First-principles data

crystal & symmetry & case & method & result \\
\hline
Ni2Rh2Ir & R-3m & 193Ir Mössbauer spectrum & r2SCAN & QS(Ir) 1.22 mm/s; electric field gradient V_zz at Ir 7.94 ×10²¹ V/m²; EFG asymmetry parameter η at the Ir site 0.00 \\
AlAu6SiSr2 & R-3m & Au-197 Mossbauer data & r2SCAN & QS(Au) -2.25 mm/s; electric field gradient V_zz at Au -20.7 ×10²¹ V/m²; EFG asymmetry parameter η at the Au site 0.41 \\
Y3IrSi3 & C2/m & 193Ir Mössbauer spectrum & r2SCAN & QS(Ir) 2.23 mm/s; electric field gradient V_zz at Ir 13.3 ×10²¹ V/m²; EFG asymmetry parameter η at the Ir site 0.72 \\
Ir2RuW3 & P4/mmm & Ir-193 Mossbauer data & r2SCAN & QS(Ir) -0.48 mm/s; electric field gradient V_zz at Ir -3.11 ×10²¹ V/m²; EFG asymmetry parameter η at the Ir site 0.00 \\
Au4Pd4Sn & I4/mmm & Au-197 Mossbauer data & r2SCAN & QS(Au) -0.98 mm/s; electric field gradient V_zz at Au -8.76 ×10²¹ V/m²; EFG asymmetry parameter η at the Au site 0.57 \\
MnPdAu & Cm & 197Au Mössbauer spectrum & r2SCAN & QS(Au) -0.82 mm/s; electric field gradient V_zz at Au -7.07 ×10²¹ V/m²; EFG asymmetry parameter η at the Au site 0.78 \\
Y3Ru2Ir & P4/mmm & 193Ir Mössbauer spectrum & r2SCAN & QS(Ir) -0.94 mm/s; electric field gradient V_zz at Ir -6.10 ×10²¹ V/m²; EFG asymmetry parameter η at the Ir site 0.00 \\
AuIn2Ga2 & P4/mbm & 197Au Mössbauer spectrum & r2SCAN & QS(Au) 2.32 mm/s; electric field gradient V_zz at Au 21.9 ×10²¹ V/m²; EFG asymmetry parameter η at the Au site 0.00 \\
AgAuLaSr & Amm2 & Au-197 Mossbauer data & r2SCAN & QS(Au) 2.02 mm/s; electric field gradient V_zz at Au 16.8 ×10²¹ V/m²; EFG asymmetry parameter η at the Au site 0.93 \\
MgZrAu2Zn2 & P-3m1 & 197Au Mössbauer spectrum & r2SCAN & QS(Au) 3.30 mm/s; electric field gradient V_zz at Au 31.1 ×10²¹ V/m²; EFG asymmetry parameter η at the Au site 0.00 \\
AcAuHSb & P3m1 & Au-197 Mossbauer data & r2SCAN & QS(Au) -1.21 mm/s; electric field gradient V_zz at Au -11.4 ×10²¹ V/m²; EFG asymmetry parameter η at the Au site 0.00 \\
I-type Ir2Si2Yb & - & Ir-193 Mossbauer data & r2SCAN & QS(Ir) 0.11 mm/s; electric field gradient V_zz at Ir 0.71 ×10²¹ V/m²; EFG asymmetry parameter η at the Ir site 0.00 \\
AuLa8Rh5 & I-4 & Au-197 Mossbauer data & r2SCAN & QS(Au) -2.80 mm/s; electric field gradient V_zz at Au -26.4 ×10²¹ V/m²; EFG asymmetry parameter η at the Au site 0.00 \\
Al2AuTc & P4/mmm & Au-197 Mossbauer data & r2SCAN & QS(Au) 3.61 mm/s; electric field gradient V_zz at Au 34.0 ×10²¹ V/m²; EFG asymmetry parameter η at the Au site 0.00 \\
HfTiIr & Imma & 193Ir Mössbauer spectrum & r2SCAN & QS(Ir) -3.03 mm/s; electric field gradient V_zz at Ir -19.5 ×10²¹ V/m²; EFG asymmetry parameter η at the Ir site 0.22 \\
AuBaBi2Ir & P21/m & Ir-193 Mossbauer data & r²SCAN+rVV10 & QS(Ir) -0.98 mm/s; electric field gradient V_zz at Ir -6.27 ×10²¹ V/m²; EFG asymmetry parameter η at the Ir site 0.26 \\
Ir2Sn3Zr3 & P-62m & Ir-193 Mossbauer data & r2SCAN & QS(Ir) 2.59 mm/s; electric field gradient V_zz at Ir 16.8 ×10²¹ V/m²; EFG asymmetry parameter η at the Ir site 0.00 \\
Sr3Ir2Ga4 & C2/m & 193Ir Mössbauer spectrum & r2SCAN & QS(Ir) -1.51 mm/s; electric field gradient V_zz at Ir -8.65 ×10²¹ V/m²; EFG asymmetry parameter η at the Ir site 0.92 \\
BaAu2GeSe2S2 & C2 & 197Au Mössbauer spectrum & r²SCAN+rVV10 & QS(Au) -4.52 mm/s; electric field gradient V_zz at Au -42.6 ×10²¹ V/m²; EFG asymmetry parameter η at the Au site 0.06 \\
Au2MnPd8 & C2/m & Au-197 Mossbauer data & r2SCAN & QS(Au) 0.09 mm/s; electric field gradient V_zz at Au 0.75 ×10²¹ V/m²; EFG asymmetry parameter η at the Au site 0.70 \\
IrLa6Rh2Te3 & C2/m & Ir-193 Mossbauer data & r²SCAN+rVV10 & QS(Ir) -1.76 mm/s; electric field gradient V_zz at Ir -11.4 ×10²¹ V/m²; EFG asymmetry parameter η at the Ir site 0.08 \\
IrRu3Y2 & R-3m & Ir-193 Mossbauer data & r2SCAN & QS(Ir) -2.61 mm/s; electric field gradient V_zz at Ir -16.9 ×10²¹ V/m²; EFG asymmetry parameter η at the Ir site 0.00 \\
Pt5AuZn4 & P4/mmm & 197Au Mössbauer spectrum & r2SCAN & QS(Au) -0.21 mm/s; electric field gradient V_zz at Au -2.02 ×10²¹ V/m²; EFG asymmetry parameter η at the Au site 0.00 \\
Mn2NiAuN & P4/mmm & 197Au Mössbauer spectrum & r2SCAN & QS(Au) -0.72 mm/s; electric field gradient V_zz at Au -6.83 ×10²¹ V/m²; EFG asymmetry parameter η at the Au site 0.00 \\